Computed values

Within Boltzmann equation in the hybrid HSE06, Na3NiO3 (sodium nickel oxide) (space group P-1) (temperature: 300) (remark: without scattering by spins) is found to have a mean phonon thermal conductivity at 300 K from Boltzmann transport with the HSE06 hybrid functional of 2.54 W/m·K, a lowest directional lattice thermal conductivity at 300 K from the Boltzmann transport equation with HSE06 of 2.21 W/m·K and a κL,max/κL,min at 300 K (HSE06, BTE) of 1.29. Within DFT (r2SCAN), the Ni-Au-Ga compound NiAuGa4 (space group P4/mmm) is found to have a volumetric mass density of 8.86 g/cm³, a signed distance to the hull of all other phases (positive above) of 9 meV/atom, a cohesive energy (E_coh) of 3.53 eV/atom and a DOS at the Fermi level of 0.32 per eV per atom. CdNi2O4 (cadmium nickel oxide) (space group I41/amd) was studied in r²SCAN+U, where its formation energy from the elements equals -1.06 eV/atom. RbSbB2O6 (space group Pmn21) was studied in hybrid DFT (HSE06), where its formation energy from the elements equals -2.07 eV/atom.